{"compound": "ordered CdS0.75Se0.25", "space_group": "C2/m", "system": "(010) face, 5.8 Å thick", "method": "DFT-HSE06", "remark": "doubtful: it includes the strain energy of another functional's geometry", "surface formation energy [J/m²]": 0.76}
{"compound": "In4GeS3", "space_group": "Pmmn", "system": "(100) face, 13.9 Å thick", "method": "DFT-r2SCAN", "surface formation energy [J/m²]": 0.30}
{"compound": "BaGaSbF", "space_group": "P4/nmm", "system": "(100) face, 4.8 Å thick", "method": "r²SCAN+D3(BJ)-ATM+SOC", "surface formation energy [J/m²]": 0.59}
{"compound": "CoAuCu4Sn6", "space_group": "C2/m", "system": "(100) surface, 12.5 Å film", "method": "SG4", "remark": "doubtful: it includes the strain energy of another functional's geometry", "surface formation energy [J/m²]": 1.19}
{"compound": "Mn2Hg5", "space_group": "P4/mbm", "system": "(100) surface, 4.9 Å film", "method": "r²SCAN+rVV10", "remark": "doubtful: it includes the strain energy of another functional's geometry", "surface formation energy [J/m²]": 0.77}
{"compound": "NbMo3", "space_group": "Fm-3m", "system": "(110) surface, 6.7 Å film", "method": "DFT-r2SCAN", "surface formation energy [J/m²]": 3.05}
{"compound": "CuSbSe", "space_group": "Pnma", "system": "(010) face, 4.1 Å thick", "method": "MACE-MPA-0 (machine-learned potential)", "surface formation energy [J/m²]": 0.28}
{"compound": "ZrTaW2C4", "space_group": "P21/m", "system": "(100) surface, 11.9 Å film", "method": "r²SCAN+SOC", "remark": "doubtful: it includes the strain energy of another functional's geometry", "surface formation energy [J/m²]": 3.16}
{"compound": "La2PdIn2", "space_group": "C2/m", "system": "(010) face, 4.0 Å thick", "method": "DFT-PBEsol", "surface formation energy [J/m²]": 1.00}
{"compound": "PtCu3", "space_group": "R-3m", "system": "(11-20) surface, 6.6 Å film", "method": "r²SCAN+D3(BJ)-ATM", "surface formation energy [J/m²]": 2.12}
{"compound": "MnCr2WO8", "space_group": "Cmmm", "system": "(010) face, 9.6 Å thick", "method": "DFT-r2SCAN", "remark": "not the ground state", "surface formation energy [J/m²]": 0.67}
{"compound": "ZrTiTe3", "space_group": "P2_1/m", "system": "(100) face, 13.5 Å thick", "method": "DFT-PBEsol", "surface formation energy [J/m²]": 0.75}